DFT results

According to PET-MAD-S 1.6 (machine-learned potential), Bi3O4At in P4/mmm has a shear modulus (Hill average) of 37.85 GPa, a Young's modulus (Hill average) of 95.62 GPa, an elastic constant C11 of 148.8 GPa, an elastic constant C12 of 62.77 GPa, an elastic constant C13 of 31.16 GPa and an elastic constant C33 of 89.30 GPa.
According to PBEsol, AlCuF$_6$ in R$\bar{3}$, no. 148 has a volume of 10.8 Å³ per atom.